First-principles data

Re_2 cluster on β-Si3N4(10-10) with 4.5 NH2 and 4.5 NH groups per nm², lowest form found, unreacted with the surface
functional: rev-vdW-DF2
remark: the same calculation in r2SCAN+rVV10 missed its lab check; may include a change of the surface itself
energy gain per atom on clustering of isolated adatoms (positive if clustering is favorable): 2.49 eV
E_(N−1) + E1 − EN (adsorbed clusters and isolated adatom): 4.98 eV
formation energy per atom with respect to bulk metal: 5.01 eV
E_bind per atom, free-atom reference (positive = stable): 3.07 eV

Mn3 cluster on defective freestanding 1L-MoS2, with 1 of every 16 top-face S atoms missing, lowest form found, unreacted with the surface
functional: GGA-PBEsol
remark: the same calculation in r2SCAN+rVV10 missed its lab check; each separated part has a vacancy of its own; rests on an intact structure that is metastable against reacting with the surface; the flat form isn't level
energy gain per atom on clustering of isolated adatoms (positive if clustering is favorable): -0.83 eV
E_(N−1) + E1 − EN (adsorbed clusters and isolated adatom): -0.68 eV